At the DFT (PBEsol) level, Na2CdSiO4 (C2221) shows a calculated electronic band gap of 2.45 eV. At the DFT (PBE) level, As1 Li6 Nb1 O8 (No. 3) shows a calculated electronic band gap of 3.25 eV. At the r2SCAN meta-GGA level, Fe2 Ga1 N3 (No. 44) shows a calculated electronic band gap of 0.00 eV. At the DFT (PBEsol) level, Bi2 O8 Sb1 Ta1 (No. 71) shows a calculated electronic band gap of 0.20 eV. As measured, unstrained CdTe (cubic, F-43m) has a band gap of 1.45 eV. According to GW (G0W0@LDA), CdTe (cadmium telluride) (-3% equibiaxial strain in (001)) has a calculated electronic band gap of 1.37 eV. At the DFT (PBE) level, Ni5Pd3 (I4/mmm) (+1% biaxial strain in the (001) plane, other dimensions held) shows a calculated electronic band gap of 0.00 eV. At the mBJ level, CdZnTe2 (R3m) (at 2 GPa) shows a calculated electronic band gap of 1.89 eV. At the DFT-LDA level, a sheet of In4TeSeS2 shows a calculated electronic band gap of 1.33 eV.